DFT results

Calculations on tetragonal HfTa5Mo4 (110) (P4/mmm) (6.8 Å film) with DFT-r2SCAN yield an E_vac − E_F of 4.67 eV.
With DFT-r2SCAN, we obtain for the (11-20) surface of Ta2AlC MAX phase (P63/mmc) (6.1 Å film) an E_vac − E_F of 3.76 eV.
With HSE12s, we obtain for orthorhombic Pd2In (001) (Pnma) (16.5 Å film) an E_vac − E_F of 4.36 eV.
Calculations on trigonal RbLiRhF6 (11-20) (P312) (10.5 Å film) with DFT-PBEsol yield an E_vac − E_F of 6.69 eV.
With DFT-r2SCAN, we obtain for a (110) film of Pd8In (about 12 Å thick ({100} on the underlying cubic axes)) an E_vac − E_F of 4.96 eV.
With DFT-PBEsol, we obtain for the (100) surface of Pt8In (I4/mmm) (4.2 Å film) an E_vac − E_F of 5.32 eV.
Calculations on rhombohedral PdNi2Sn4 (0001) (R-3m) (8.9 Å film) with DFT-HSE06 yield an E_vac − E_F of 3.86 eV.
With DFT-r2SCAN, we obtain for a (110) film of VRu (about 8 Å thick) an E_vac − E_F of 4.71 eV.
With SOGGA, we obtain for tetragonal NbIr5Ga4 (110) (P4/mmm) (8.3 Å film) an E_vac − E_F of 4.88 eV.
With PBEsol+SOC, we obtain for trigonal LiCeCu2P2 (11-20) (P-3m1) (4.0 Å film) an E_vac − E_F of 3.22 eV.
Calculations on orthorhombic Nb6Mo5Co (001) (Immm) (6.7 Å film) with DFT-PBEsol yield an E_vac − E_F of 4.81 eV.
With DFT-r2SCAN, we obtain for tetragonal LaRhPdSbAs (100) (P4/nmm) (8.9 Å film) an E_vac − E_F of 4.13 eV.